Calculated properties

GaScSb$_{2}$SeTe$_{5}$ (No. 6)
functional: PBE
formation energy: -0.4 eV per atom

BiSbAs2O10 (P-1)
functional: PBE
a: 5.554 angstrom
unit-cell edge length b: 5.767 angstrom
cell parameter along the c axis: 7.404 angstrom